DFT results

K3LiP2O7 (001) (#20), top layer half a layer of K, then O, from the bulk band edges / DFT (r2SCAN) / EA -0.7 eV
Pb3O(OH)2I2 (C2/m), (100) surface, ending in I over Pb, from the bulk band edges / DFT (r2SCAN) / EA 3.5 eV
AlPO4-31 (R-3), (02-21) surface, ending in half a plane of O over O, half a plane of O and O, from the bulk band edges / hybrid DFT (HSE06) / EA 2.8 eV
strontium scandium gallium telluride Sr2ScGaTe5 (#36), (010) surface plane, top layer half a layer of Te, then Te, from the bulk band edges / hybrid DFT (HSE06) / EA 4.5 eV
rhombohedral K2Sn2O3 (01-12), top layer Sn2O2, then K2O, from the bulk band edges / hybrid DFT (HSE06) / EA 1.9 eV
orthorhombic distrontium silicide (101) (#62), top layer SrSi, then Sr, from the bulk band edges / DFT (r2SCAN) / EA 2.3 eV
V2P4S13 (001) (#2), top layer S, then S, from the bulk band edges / hybrid DFT (HSE06) / EA 5.2 eV
B-type dysprosium(III) oxide (100), top layer half a layer of O, then DyO, from the bulk band edges / hybrid DFT (HSE06) (remark: 4f levels left out) / EA 1.7 eV
RbY(SeO3)Cl2 (P-1), (010) surface, ending in O over Cl, from the bulk band edges / hybrid DFT (HSE06) / EA 1.8 eV
ZrCuSiAs-type LaZnAsO (101), top layer La, then ZnO, from the bulk band edges / DFT (r2SCAN) / EA 2.0 eV
2H-silver iron oxide (11-20), top layer AgFeO2, then AgFeO2, from the bulk band edges / r²SCAN+U / EA 3.7 eV
MgCd2Se2S (100) (#36), top layer CdSe, then MgS, from the bulk band edges / hybrid DFT (HSE06) / EA 4.3 eV
BiNbO4 (bismuth orthoniobate) (#15), (100) surface plane, top layer half a layer of Bi, then O, from the bulk band edges / hybrid DFT (HSE06) / EA 1.9 eV
β-silver gallate (100), top layer O, then Ga, AgO and AgGaO, from the bulk band edges / hybrid DFT (HSE06) / EA 5.3 eV
lead telluride PbTe2 (#205), (110) surface plane, top layer PbTe2 (out of Pb2Te2), then Te, from the bulk band edges / hybrid DFT (HSE06) / EA 3.7 eV
Sr3Se2S (10-11) (#164), top layer half a layer of S, then Sr, from the bulk band edges / hybrid DFT (HSE06) / EA 2.3 eV
LuCu2O4 (C2/c), (111) surface, ending in O over O and LuO, from the bulk band edges / DFT (r2SCAN) / EA 5.1 eV
xenotime yttrium orthophosphate (110), top layer 2 O, then YP, from the bulk band edges / DFT (r2SCAN) / EA 1.5 eV
K3CaHP2O8 (001) (#12), top layer half a layer of KH, then O, from the bulk band edges / DFT (r2SCAN) / EA -0.3 eV
C3H6MnN4O4 (Pca21), (100) surface, ending in half a plane of H over O, from the bulk band edges / r²SCAN+rVV10 / EA 2.1 eV
calcium aluminum nitride Ca3AlN3 (#14), (001) surface plane, top layer Ca, then N, from the bulk band edges / hybrid DFT (HSE06) / EA -0.6 eV
ordered BeGeAs1.5P0.5 (11-1) (#5), top layer As, then BeGe, from the bulk band edges / DFT (r2SCAN) / EA 4.2 eV
holmium zinc sulfide Ho2ZnS4 (#62), (001) surface plane, top layer Zn, then half a layer of S, S and 4 Ho, from the bulk band edges / DFT (r2SCAN) (remark: 4f levels left out) / EA 3.6 eV
barium lanthanum silver sulfide Ba2LaAg5S6 (#12), (10-1) surface plane, top layer Ag, then AgS, from the bulk band edges / DFT (r2SCAN) / EA 3.1 eV